Calculated properties

When Rb2AgTaTe4 [Fddd] is calculated with r2SCAN+rVV10, the calculated bandgap energy is 1.19 eV.